DFT results

| crystal | symmetry | case | method | result |
|---|---|---|---|---|
| SnSi₂Ge₃ | P3m1 | - | DFT-LDA | formation energy 0.08 eV per atom |
| Cs3NbAl2C3 | P-62m | (10-10) surface, 5.4 Å film | optB88-vdW | work function 1.70 eV |